Simulation summary

Formula; Symmetry; Case; Method; Remark; Result
21R-SiC; R3m, rhombohedral; +1% strain applied along the [0001] axis; MACE-MPA-0 (machine-learned potential); -; "strain energy Es 1.687 meV atom⁻¹; applied uniaxial stress (σ > 0 for tension) 5.092 GPa"
MoTa₃Co₈; P3m1, trigonal; -; EAM (force field); -; softest optical mode frequency at q = 0 (negative if unstable) 51.45 cm⁻¹
HfVO₄; R-3m, rhombohedral; -; MACE-MPA-0 (machine-learned potential); -; B0 260 GPa
cubic CsO₄Cl; F-43m, cubic; under biaxial strain of +3.6% in the (111) plane, other dimensions fixed; DFT (PBE); -; "average nearest-neighbor distance ⟨dNN⟩ 1.801 Å; shortest Cs–neighbor distance in the first coordination shell 3.470 Å; first-shell Cs bond distance (max.) 3.524 Å"
BaPbO₂; Pma2, orthorhombic; -; DFT (r2SCAN); -; calculated electronic band gap 2.13 eV
SrPbHfTiO6; I-4; +1% biaxial strain in the (100) plane; DFT (PBEsol); doubtful; CBM effective mass 0.85 mₑ
Co₄TiZrSi₄; C2/m, monoclinic; -; MACE-MPA-0 (machine-learned potential); -; "modulus of rigidity (Hill average) 96.47 GPa; E_VRH 247.1 GPa; VRH Poisson's ratio 0.281; aggregate compressional wave velocity VP 7.206 km/s; transverse wave speed cT in a polycrystalline solid 3.978 km/s; Debye temperature from elastic wave velocities 557.4 K"
BaSnZr₂O₆; P4/mmm, tetragonal; under 4 GPa; rev-vdW-DF2; -; calculated electronic band gap 3.18 eV
SnSiGe2; P-4m2; -; GFN1-xTB (tight binding); -; softest optical mode frequency at q = 0 (negative if unstable) 26.02 cm⁻¹
Mn₆InZnN₂; P4/mmm, tetragonal; -; DFT (PBE); -; total magnetic moment per atom 0.80 Bohr magnetons per atom
Hf2ZrTi3N6; Cm; -1% biaxial strain in the (001) plane; DFT (PBEsol); -; "cell parameter a 13.37 Å; cell parameter along the b axis 3.073 Å; lattice constant c 6.230 Å; theoretical density 8.996 g/cm3; average nearest-neighbor distance ⟨dNN⟩ 2.111 Å; shortest Ti–neighbor distance in the first coordination shell 2.044 Å"
Ta₂Si; I4/mcm, tetragonal; (100) biaxial strain, ε = -1%; DFT (LDA); -; softest optical mode frequency at q = 0 (negative if unstable) 110.3 cm⁻¹